* cubic MgZnAl4O8 in F-43m, no. 216: PBE+D3(BJ) (remark: doubtful: it includes the strain energy of another functional's geometry) mixing enthalpy with respect to Fd-3m ZnAl2O4 and Fd-3m MgAl2O4 -1.587 meV per atom